Simulation summary

RPBE on rescaled r²SCAN geometries gives one oxygen atom introduced into the amorphous Ru50Ta50 structure (in one cell, at the highest saddle of the easiest endless path, with nearby atoms Ta 2.00, Ta 2.04, Ru 2.10 Å away, without zero-point energy) (remark: not checked against measurements; for H in metallic glasses such barriers are mostly above the measured ones; a learned potential made the glass) an activation energy for permeation per atom relative to triplet O2 gas of -1.22 eV and an activation energy for diffusion of 1.60 eV.
RPBE on rescaled r²SCAN geometries predicts that one fluorine atom introduced into the amorphous Ti35Si22N43 structure (in one cell, at the highest saddle of the easiest endless path, with nearby atoms Si 1.76, Ti 2.27, Ti 2.50, Ti 2.73 Å away, without zero-point energy) (remark: not checked against measurements; for H in metallic glasses such barriers are mostly above the measured ones; a learned potential made the glass) has a permeation activation energy (per atom, referenced to gas-phase F2) of -1.11 eV and an activation energy for diffusion of 2.51 eV.
RPBE on rescaled r²SCAN geometries gives one boron atom introduced into the amorphous MoN structure (in one cell, at the highest saddle of the easiest endless path, with nearby atoms N 2.09, Mo 2.10, Mo 2.16, Mo 2.19, Mo 2.19, Mo 2.22 Å away, without zero-point energy) (remark: not checked against measurements; for H in metallic glasses such barriers are mostly above the measured ones; a learned potential made the glass) an activation energy of permeation (per atom, from α-rhombohedral B) of 1.41 eV and an activation energy for diffusion of 1.33 eV.
RPBE on rescaled r²SCAN geometries gives an extra N atom in amorphous Ti37Al27C36 (in one cell, at the highest saddle of the easiest endless path, with nearby atoms Al 1.81, Al 1.89, Ti 1.89 Å away, without zero-point energy) (remark: not checked against measurements; for H in metallic glasses such barriers are mostly above the measured ones; a learned potential made the glass) a permeation activation energy (per atom, referenced to gas-phase N2) of -0.16 eV and an activation energy for diffusion of 1.63 eV.
PBEsol on rescaled r²SCAN geometries gives an extra F atom in amorphous Ta4N5 (in one cell, at the highest saddle of the easiest endless path, with nearby atoms Ta 2.01, Ta 2.09, N 2.18, Ta 2.31 Å away, without zero-point energy) (remark: not checked against measurements; an unconverged hop may be higher; for H in metallic glasses such barriers are mostly above the measured ones; a learned potential made the glass) a permeation activation energy (per atom, referenced to gas-phase F2) of -1.43 eV.
r2SCAN meta-GGA gives an extra F atom in amorphous WSi2 (mean over cells, without zero-point energy) (remark: not checked against measurements; a cell of the glass isn't fully settled; an unconverged hop may be higher; for H in metallic glasses such barriers are mostly above the measured ones; a learned potential made the glass) a permeation activation energy (per atom, referenced to gas-phase F2) of -0.32 eV.
RPBE on rescaled r²SCAN geometries predicts that an extra H atom in amorphous Pd80Si20 (in one cell, at the highest saddle of the easiest endless path, with nearby atoms Pd 1.74, Pd 1.75, Pd 1.82 Å away, without zero-point energy) (remark: the same calculation in r2SCAN missed its lab check on diffusion barriers; for H in metallic glasses such barriers are mostly above the measured ones; a learned potential made the glass) has a permeation activation energy (per atom, referenced to gas-phase H2) of 0.33 eV and an activation energy for diffusion of 0.33 eV.
PBEsol on rescaled r²SCAN geometries predicts that an extra C atom in amorphous TaN (mean over cells, without zero-point energy) (remark: not checked against measurements; leaves out a cell with no converged saddle; for H in metallic glasses such barriers are mostly above the measured ones; a learned potential made the glass) has an activation energy of permeation (per atom, from diamond) of 3.32 eV.
PBEsol on rescaled r²SCAN geometries predicts that one oxygen atom introduced into the amorphous Ti37Al27C36 structure (in one cell, at the highest saddle of the easiest endless path, with nearby atoms Al 1.80, Al 1.87, Ti 1.96, Ti 2.46 Å away, without zero-point energy) (remark: not checked against measurements; for H in metallic glasses such barriers are mostly above the measured ones; a learned potential made the glass) has an activation energy for permeation per atom relative to triplet O2 gas of -3.23 eV.
r2SCAN meta-GGA predicts that one fluorine atom introduced into the amorphous WN structure (in one cell, at the highest saddle of the easiest endless path, with nearby atoms W 2.05, N 2.26, N 2.30, W 2.40, W 2.45 Å away, without zero-point energy) (remark: not checked against measurements; for H in metallic glasses such barriers are mostly above the measured ones; a learned potential made the glass) has a permeation activation energy (per atom, referenced to gas-phase F2) of 0.23 eV and an activation energy for diffusion of 2.99 eV.
RPBE on rescaled r²SCAN geometries gives an extra O atom in amorphous WN (mean over cells, without zero-point energy) (remark: not checked against measurements; one hop may have a higher saddle; an unconverged hop may be higher; leaves out a cell with no converged saddle; for H in metallic glasses such barriers are mostly above the measured ones; a learned potential made the glass) an activation energy for permeation per atom relative to triplet O2 gas of 0.30 eV.
RPBE on rescaled r²SCAN geometries predicts that one fluorine atom introduced into the amorphous Ti35Al15N50 structure (in one cell, at the highest saddle of the easiest endless path, with nearby atoms Al 1.82, Ti 2.06, Ti 2.26, Ti 2.30, Ti 2.49, Ti 2.60 Å away, without zero-point energy) (remark: not checked against measurements; for H in metallic glasses such barriers are mostly above the measured ones; a learned potential made the glass) has a permeation activation energy (per atom, referenced to gas-phase F2) of -1.35 eV and an activation energy for diffusion of 3.07 eV.
r2SCAN meta-GGA gives an extra H atom in amorphous Ti60Ni40 (in one cell, at the highest saddle of the easiest endless path, with nearby atoms Ni 1.63, Ni 1.65, Ti 1.93, Ti 2.22, Ti 2.32 Å away, without zero-point energy) (remark: this method missed its lab check on diffusion barriers; for H in metallic glasses such barriers are mostly above the measured ones; a learned potential made the glass) a permeation activation energy (per atom, referenced to gas-phase H2) of -0.09 eV and an activation energy for diffusion of 0.70 eV.
r2SCAN meta-GGA gives an extra O atom in amorphous Ti35Al15N50 (in one cell, at the highest saddle of the easiest endless path, with nearby atoms Ti 1.86, Ti 1.95, N 2.51 Å away, without zero-point energy) (remark: not checked against measurements; the glass itself settled at a saddle, which makes this unsure; for H in metallic glasses such barriers are mostly above the measured ones; a learned potential made the glass) an activation energy for permeation per atom relative to triplet O2 gas of -2.02 eV and an activation energy for diffusion of 3.59 eV.
RPBE on rescaled r²SCAN geometries predicts that an extra C atom in amorphous Ti42Si8N50 (mean over cells, without zero-point energy) (remark: not checked against measurements; the glass itself settled at a saddle, which makes this unsure; for H in metallic glasses such barriers are mostly above the measured ones; a learned potential made the glass) has an activation energy of permeation (per atom, from diamond) of 2.94 eV.
PBEsol on rescaled r²SCAN geometries predicts that one hydrogen atom introduced into the amorphous TiN structure (in one cell, at the highest saddle of the easiest endless path, with nearby atoms N 1.40, Ti 1.78, Ti 2.26 Å away, without zero-point energy) (remark: not checked against measurements; for H in metallic glasses such barriers are mostly above the measured ones; a learned potential made the glass) has a permeation activation energy (per atom, referenced to gas-phase H2) of 0.96 eV and an activation energy for diffusion of 1.62 eV.
PBEsol on rescaled r²SCAN geometries gives an extra Cl atom in amorphous Ta2N (in one cell, at the highest saddle of the easiest endless path, with nearby atoms Ta 2.34, Ta 2.38, Ta 2.46, Ta 2.48, Ta 2.57, N 2.68, Ta 2.77, Ta 2.89 Å away, without zero-point energy) (remark: not checked against measurements; for H in metallic glasses such barriers are mostly above the measured ones; a learned potential made the glass) a permeation activation energy (per atom, referenced to gas-phase Cl2) of 2.83 eV.
RPBE on rescaled r²SCAN geometries gives one oxygen atom introduced into the amorphous TaC structure (in one cell, at the highest saddle of the easiest endless path, with nearby atoms Ta 1.89, Ta 2.03, C 2.30 Å away, without zero-point energy) (remark: not checked against measurements; for H in metallic glasses such barriers are mostly above the measured ones; a learned potential made the glass) an activation energy for permeation per atom relative to triplet O2 gas of -0.14 eV.
PBEsol on rescaled r²SCAN geometries gives an extra N atom in amorphous Ta2N (in one cell, at the highest saddle of the easiest endless path, with nearby atoms Ta 1.98, Ta 2.01, Ta 2.01, Ta 2.02 Å away, without zero-point energy) (remark: not checked against measurements; exchange with the host's own atoms wasn't searched, and may be easier; for H in metallic glasses such barriers are mostly above the measured ones; a learned potential made the glass) a permeation activation energy (per atom, referenced to gas-phase N2) of -0.42 eV and an activation energy for diffusion of 1.98 eV.
r2SCAN meta-GGA gives one oxygen atom introduced into the amorphous Ta50N32O18 structure (in one cell, at the highest saddle of the easiest endless path, with nearby atoms Ta 1.93, Ta 1.97, Ta 2.30, Ta 2.41 Å away, without zero-point energy) (remark: not checked against measurements; the chain of hops may not join up in DFT; exchange with the host's own atoms wasn't searched, and may be easier; for H in metallic glasses such barriers are mostly above the measured ones; a learned potential made the glass) an activation energy for permeation per atom relative to triplet O2 gas of -2.66 eV and an activation energy for diffusion of 1.78 eV.
r2SCAN meta-GGA predicts that an extra F atom in amorphous MoN (mean over cells, without zero-point energy) (remark: not checked against measurements; for H in metallic glasses such barriers are mostly above the measured ones; a learned potential made the glass) has a permeation activation energy (per atom, referenced to gas-phase F2) of -0.71 eV.
r2SCAN meta-GGA gives an extra F atom in amorphous Ta2N (in one cell, at the highest saddle of the easiest endless path, with nearby atoms Ta 2.03, Ta 2.08, Ta 2.27, N 2.31 Å away, without zero-point energy) (remark: not checked against measurements; a cell of the glass isn't fully settled; for H in metallic glasses such barriers are mostly above the measured ones; a learned potential made the glass) a permeation activation energy (per atom, referenced to gas-phase F2) of -1.13 eV.
PBEsol on rescaled r²SCAN geometries predicts that one hydrogen atom introduced into the amorphous Ru50Ta50 structure (in one cell, at the highest saddle of the easiest endless path, with nearby atoms Ta 1.83, Ta 1.85, Ta 1.88 Å away, without zero-point energy) (remark: the same calculation in r2SCAN missed its lab check on diffusion barriers; for H in metallic glasses such barriers are mostly above the measured ones; a learned potential made the glass) has a permeation activation energy (per atom, referenced to gas-phase H2) of 0.17 eV and an activation energy for diffusion of 0.61 eV.
r2SCAN meta-GGA predicts that one hydrogen atom introduced into the amorphous TiSi structure (in one cell, at the highest saddle of the easiest endless path, with nearby atoms Si 1.71, Ti 1.73, Ti 1.74 Å away, without zero-point energy) (remark: not checked against measurements; for H in metallic glasses such barriers are mostly above the measured ones; a learned potential made the glass) has a permeation activation energy (per atom, referenced to gas-phase H2) of 0.63 eV and an activation energy for diffusion of 1.14 eV.